formula & symmetry & method & result \\
\hline
ordered In$_{0.25}$Ga$_{0.75}$Ni & R$\bar{3}$m & MACE-MPA-0 (machine-learned potential) & bulk elastic modulus 126 GPa \\
Hf$_3$Pt$_2$CoAl$_3$ & P$\bar{6}$2m & HSE06 & mean density of states in a window of roughly ±0.2 eV centred on E$_F$ 0.380 states/eV per atom \\